Computed values

cubic Ru3As (Pm-3n) by HISS -> calculated band gap 0.00 eV
trigonal NiSb4Te7 (P-3m1), at 4 GPa by PBEsol+DMFT -> calculated band gap 0.00 eV
monoclinic SrCu5Te6 (C2/m) by PBEsol -> calculated band gap 0.00 eV
trigonal Cs2NaMnH6 (P-3m1), 120° magnetic spiral by HSE06 -> calculated band gap 2.57 eV
Mo3C (Pnma) by HISS -> calculated band gap 0.00 eV
tetragonal ZnSc2GeN4 (I-42m) by B1WC -> calculated band gap 3.36 eV
tetragonal ZnLa2C2 (I4/mmm), at the lattice parameters of MgLa2C2 by AM05 -> calculated band gap 0.00 eV
tetragonal Rb2MoOCl5 (I4mm) by OFR2 -> calculated band gap 1.02 eV